Computed values

Crystal, System, Functional, B–O(leaving group) Wiberg bond index, Charge of the central B in Knizia's intrinsic atomic orbital scheme [e], Leaving O atom charge (IAO) [e], B-F Wiberg bond order (new bond)
intermediate in the aqueous cleavage of the B-O bond of B(OH)2-OSi(OH)3 (a cluster model of borosilicate glass) by HF2⁻, "no further explicit waters, etchant at 1 mol/L, associative path; at this point: adduct", ωB97M-V/SMD//B3LYP-D4, 0.80, 0.96, -0.92, 0.70
second intermediate in the aqueous cleavage of the B-O bond of B(OH)2-OSi(OH)3 (a cluster model of borosilicate glass) by HF, "no further explicit waters, etchant at 1 mol/L, associative path; at this point: adduct", ωB97M-V/SMD//B3LYP-D4, 0.82, 0.99, -0.92, 0.73